Compound	Symmetry	experiment	Method	Remark	Formation energy per atom [eV/atom]
AlLa<sub>2</sub>	P4/mmm	-	MACE-MPA-0 (machine-learned potential)	-	-0.2
TaTiC<sub>2</sub>	Pmmn	-	rSCAN	doubtful: it includes the strain energy of another functional's geometry	-1.0
ordered Ba<sub>0.5</sub>Ca<sub>0.5</sub>Au	P4/mmm	-	AM05	-	-0.6
Ta<sub>3</sub>Mo<sub>3</sub>Ge<sub>2</sub>Si	P-62m	-	PBEsol	-	-0.5
Au<sub>3</sub>InBi<sub>2</sub>	I4/mmm	-	LDA	-	0.0
MgGeO<sub>3</sub>	C2/m	MgGeO3 (phase not stated): formation enthalpy = -2.5046 eV/atom (298 K)	LDA	doubtful: it includes the strain energy of another functional's geometry	-2.4
CdHgSSe	R3m	-	MACE-MPA-0 (machine-learned potential)	-	-0.4
Ga2Al2PAs3	Fmm2	-	WC	-	-0.4
CaGe<sub>2</sub>Al<sub>2</sub>	P4/nmm	-	BEEF-vdW	-	-0.2
Hf<sub>5</sub>Co<sub>3</sub>	P4/mmm	-	PBEsol	-	-0.3
AgCuCdSnSe<sub>4</sub>	I-4	-	PET-OMat-S (machine-learned potential)	-	-0.4
LiLaAg<sub>2</sub>	R-3m	-	mBEEF	-	-0.3